bare monoclinic HfO2(-111), C atom (in C9H24HfN3; bonded to 3 H and N; C-N 1.46 Å) of the adsorbed product of the step Hf(NEtMe)4 → Hf(NEtMe)3* + NEtMe*, coverage 0.76 per nm² by HSE06 ΔSCF on r²SCAN+rVV10 geometries (remark: not checked against measurements; the product may have lower forms) -> carbon 1s core-electron binding-energy shift relative to C bonded to 3 H and N in gaseous Hf(NEtMe)4, averaged over 4 such atoms -0.35 eV
α-alumina, copper interstitial neighboring lanthanum substituting for aluminum, charge +1, atom: O with 3 Al at 1.81 to 1.86 Å and 1 La at 2.54 Å, 2.5 Å from the defect by r²SCAN ΔSCF (remark: such values missed their lab check) -> O 1s core-level binding energy shift from the defect-free crystal 0.12 eV, O 1s initial-state CLS vs. defect-free bulk 0.20 eV, final-state relaxation contribution to the O 1s BE shift from the perfect-lattice value -0.08 eV
4H-silicon carbide, vanadium substituting for silicon, 4H polytype, charge -1, spin 1, on the quasi-cubic site of Si, about C3v symmetry, nucleus: Si with 4 C at 1.88 to 1.90 Å, 4.39 Å from the atom with the most spin, mean of 3 alike by HSE06 hybrid DFT (remark: the isotropic part lacks core polarization) -> eigenvalue of A(²⁹Si) closest to zero -0.55 MHz, ²⁹Si principal hyperfine coupling constant (intermediate in magnitude) -0.56 MHz, ²⁹Si A-tensor eigenvalue of greatest magnitude -1.08 MHz
near-interfacial V_O defect with one F atom added, a-La2O3 on a-SiO2, 0.5 Å deep in a-La2O3, measured from interface 1 by HSE06 hybrid DFT (remark: one site in one model) -> net spin moment, q = +1 0.00 μ_B, length of the shortest bond formed by the F atom, with Si, charge state +1 1.625 Å, IAO atomic charge of F for the defect in charge state +1 -0.49 e
beta-silicon nitride, silicon antisite on the nitrogen site neighboring boron substituting for silicon, N site surrounded by 3 Si atoms averaging 1.73 Å away, m_tot(q = +1) = 1 μB, m_tot(q = 0) = 0 μB by DD-r²SCAN (remark: the same atoms are lower as another defect; from an extrapolated curve; such barriers missed their lab check, and real ones can be far lower) -> height of the crossing point above the initial-state minimum in the configuration coordinate diagram, hole capture at q = 0 0.54 eV
second transition state in the aqueous cleavage of the Si-O bond of Si(OSi(OH)3)2(OH)-OSi(OH)3 (a cluster model of SiO2) by H3PO4, 3 further explicit waters, etchant at 1 mol/L, associative path; at this point: H transfer by ωB97M-V/SMD//B3LYP-D4 -> Si–O(leaving group) Wiberg bond index 0.44, net atomic charge of the silicon centre from intrinsic atomic orbitals 1.89 e, partial charge on the leaving oxygen from intrinsic atomic orbital analysis -0.92 e
gas-phase abstraction from IrCl(CO)3 by SiH3 to form Ir(CO)3 and SiH3Cl by ωB97X-D3(BJ) -> q_Ir (Hirshfeld, product 1) -0.07 e, newly formed Si–Cl bond distance in product 2 2.05 Å, Mayer bond order between the newly bonded Si and Cl atoms in the second product 1.13, Hirshfeld charge on Si in the second product 0.34 e
Ni2Al3 in P-3m1, D513 structure, in shear on (0001) along [-12-10], other stresses relaxed by r2SCAN meta-GGA (remark: the indices depend on the axes' setting, which may be turned 180° about c from the usual one) -> d(Al–Al) (most elongated Al–Al bond, shear strain γ = 17.5%) 3.067 Å, d(Al–Al) (most elongated Al–Al bond, shear strain γ = 19.2%) 3.171 Å, d(Al–Al) (most elongated Al–Al bond, shear strain γ = 20.1%) 3.237 Å, d(Al–Al) (most elongated Al–Al bond, shear strain γ = 21%) 3.343 Å
reaction NiCp(NO)* → Ni(NO)* + (Cp)* on Si-terminated NiSi2(111) precovered with 2.6 N(CH3)2 per nm², A = 1.15 nm² by RPBE//rev-vdW-DF2 (remark: the reactant is unbound in this method, so this means little) -> reaction barrier measured from the adsorbed reactant 0.49 eV
hydroxylated anatase TiO2(001), with 4.7 terminal OH per nm², Si atom (in ClH2Si; bonded to 2 H and Cl, and to O of the surface) of the adsorbed product of the step O-H* + SiH2Cl2 → O-SiH2Cl* + HCl, coverage 0.78 per nm² by r²SCAN+rVV10 (remark: the real surface's full reconstruction is left out; the product may have lower forms) -> d_min(Si–H) 1.47 Å, maximum Si–H bond length 1.48 Å, r(Si-Cl) 2.05 Å, Si–O bond length to the surface 1.64 Å, z coordinate relative to the highest non-hydrogen atom of the slab without adsorbate 1.6 Å
H-terminated Ge(110) (one H per surface Ge atom), etch step (*Ge)(*GeH)GeF2 + HCl(g) → (*GeH)GeClF2 + *GeH (HCl breaking the Ge-Ge back bond; once the site has reacted with 1 HF), in-plane cell area of 1.36 nm² by RPBE//r²SCAN+rVV10 (remark: r2SCAN+rVV10 missed its lab check on barriers) -> energy barrier from the adsorbed reactants to the transition state 1.77 eV, ETS (relative to separated reactants) 1.78 eV, backward barrier 2.35 eV
hafnium silicate in I41/amd, bismuth substituting for silicon, under the most favourable growth conditions for the dopant, Δμ_Bi = -1.72 eV and Δμ_Si = -7.1 eV relative to the elemental phases by r²SCAN with HSE06 band edges (remark: not converged with the cell's size; an unsure finite-size correction; not checked against measurements) -> charge-state -4 formation energy (EF at the VB maximum) 26.96 eV